First-principles data

Within r²SCAN, Ti4Pt4Sn3Si [P-43m] is found to have an incompressibility of 158 GPa.
Sr2SI2 [P-3m1] was studied in LDA, where its incompressibility equals 22 GPa.
Within r²SCAN, Sr4Sb2O [I4mm] is found to have an incompressibility of 42 GPa.
Within GGA-PBEsol, Na4GaI2Cl3 [Cm] is found to have an incompressibility of 21 GPa.
intermetallic Ba2MgAl7 [P-4m2] was studied in SevenNet-0 (machine-learned potential), where its incompressibility equals 40 GPa.
Cs3SO4F [P-43m] was studied in GGA-PBEsol, where its incompressibility equals 27 GPa.
Within HSE06, gold copper gallium oxide (AuCuGa2O4) [P-6m2] is found to have an incompressibility of 174 GPa.
Within SOGGA, yttrium indium sulfide (YInS2) [R-3m] is found to have an incompressibility of 49 GPa.